Computed values

At the r2SCAN shifted to the HSE06 gap level, Cs2Ru(NO)(C2O4)Cl3 in P-1, #2 shows an optical absorption edge at 1 μm⁻¹ (direct transitions only) of 4.04 eV, a theoretical energy difference ΔE (absorption onset minus band gap) of 0.72 eV, an optical absorption edge at 10 μm⁻¹ (direct transitions only) of 4.13 eV, an absorption coefficient at 589 nm from direct transitions of 0.00 per μm and an ideal PCE at 0.5 μm absorber thickness (direct transitions only) of 0.7 %. According to r2SCAN, Cu6Zn2Ge in P-1, #2 has an imaginary dielectric function ε_2 (interband only) at 3 eV of 9.5 and an imaginary dielectric function ε_2 (interband only) at 5 eV of 6.9. According to r2SCAN, BaSrBiSbO6 in P-1, #2 has a stiffness coefficient c24 of -1.2 GPa, a stiffness coefficient c25 of 6.7 GPa, a stiffness coefficient c26 of 7.2 GPa, a stiffness coefficient c34 of 8.2 GPa, a stiffness coefficient c35 of -4.4 GPa and a stiffness coefficient c36 of 3.7 GPa. At the r2SCAN level, YMg2Cu9 in P63/mmc, #194 shows a CIE L* of 85, a color coordinate a* of 6, a yellowness (b*) of 5 and a C*_ab of 8. According to r2SCAN, NiRh2Zn in Cm has a shortest Rh–Zn bond length of 2.57 angstrom and a shortest Ni–Rh bond length of 2.58 angstrom. According to r2SCAN, ScCu2Zn2 in P21/m, #11 has a mean net atomic charge of Sc from Bader analysis of 1.58 e, a mean net atomic charge of Cu from Bader analysis of -0.66 e and a mean net atomic charge of Zn from Bader analysis of -0.13 e. At the r2SCAN+rVV10 level, RbTaOI4 in C2, #5 shows a heat of formation of -1.37 eV/atom. According to HSE06, Ba3CaSb2O9 in P-3m1, #164 has a theoretical direct gap E_g^dir of 2.91 eV, a theoretical fundamental gap including spin–orbit effects of 2.76 eV and a theoretical smallest same-k valence-to-conduction gap with SOC of 2.87 eV. According to r2SCAN, V2CrRh5 in Pbam, #55 has a largest sphere-integrated spin magnetic moment of 2.75 Bohr magnetons and a min E(other magnetic orders) − min E(altermagnetic orders) of -54 meV per magnetic atom. According to r2SCAN, IrV2S4 in C2/m, #12 has a density of states at the Fermi energy of 0.27 per eV per atom. According to r2SCAN, Mg2NiIrGe2 in Ibam, #72 has a theoretical E_g of 0.00 eV. At the r2SCAN level, ScPt2Ga in I4/mmm, #139 shows a magnitude of the Ga quadrupole coupling constant of 6.72 MHz and a highest Ga NQR frequency of 3.36 MHz.